Computed values

an unsupported 8-cation-layer Hf<sub>0.5</sub>Zr<sub>0.5</sub>O<sub>2</sub> (-101) slab cleaved from the monoclinic P21/c phase (Hf and Zr in alternate planes, with 5 H2O taken up on each face per 35 Å² cell) was studied in r²SCAN on r²SCAN+rVV10 geometries (remark: the same calculation in r2SCAN+rVV10 missed its lab check), where its surface energy (mean of both faces, relative to the crystal and free H2O at 0 K) equals -0.84 J/m² and its adsorption energy per H<sub>2</sub>O relative to the bare film (negative if favorable) equals -1.034 eV.

a free-standing (-201) nanosheet of β-Ga<sub>2</sub>O<sub>3</sub> (C2/m) containing 6 layers of cations (indexed on a 12.2 × 3.0 × 5.8 Å cell, 2×1 cell, with 2 NH3 taken up on each face per 45 Å² cell) was studied in one-shot HSE06 on r²SCAN+rVV10 orbitals and geometries (remark: not checked against measurements), where its surface energy (mean of both faces, relative to the crystal and free NH3 at 0 K) equals 0.17 J/m², its energy relative to the bulk β (C2/m) phase and free NH3 at 0 K equals 40.1 meV per cation and its adsorption energy per NH<sub>3</sub> relative to the bare film (negative if favorable) equals -1.084 eV.

Within r²SCAN on r²SCAN+rVV10 geometries, an unsupported 5-cation-layer ZrO<sub>2</sub> (-111) slab cleaved from the monoclinic P21/c phase (at -3% biaxial strain, bare) (remark: not checked against measurements) is found to have a surface energy (mean of both faces, relative to the equally strained crystal) of 1.03 J/m², an excess energy over the strain-free bulk monoclinic polymorph (P21/c) of 370.0 meV per cation, an E<sub>bulk</sub>(parent crystal, same strain) − E<sub>bulk</sub>(monoclinic P21/c, unstrained) of 102.5 meV per cation and a magnitude of the vacuum-level offset between the two faces of 0.00 eV.

Within r²SCAN+rVV10, a free-standing (110)-oriented film of polar orthorhombic HfO<sub>2</sub> (Pmn21, 5 cation layers thick) (indexed on a 3.4 × 5.1 × 3.8 Å cell, at +3% biaxial strain, bare) (remark: not checked against measurements) is found to have a surface energy (mean of both faces, relative to the equally strained crystal) of 1.76 J/m², an excess energy over the strain-free bulk monoclinic polymorph (P21/c) of 719.1 meV per cation, an E<sub>bulk</sub>(parent crystal, same strain) − E<sub>bulk</sub>(monoclinic P21/c, unstrained) of 176.5 meV per cation and a magnitude of the vacuum-level offset between the two faces of 0.01 eV.

a substrate-free ultrathin film of anatase-type TiO<sub>2</sub> (parent space group I41/amd, (100) orientation, 8 cation layers) (2×1 cell, with 4 HCl taken up on each face per 72 Å² cell) was studied in r²SCAN+rVV10 (remark: not checked against measurements), where its surface energy (mean of both faces, relative to the crystal and free HCl at 0 K) equals -0.17 J/m² and its adsorption energy per HCl relative to the bare film (negative if favorable) equals -1.283 eV.

The (100) surface of Rh2Si (space group Pnma) (outer planes as cut: Rh/Si/Si/Rh at depths of 0.0/0.3/0.7/1.0 Å, axes: 5.5 × 3.9 × 7.4 Å) was studied in r²SCAN+rVV10//rev-vdW-DF2 (remark: not checked against measurements), where its surface energy (at mid-range chemical potentials) equals 2.33 J/m².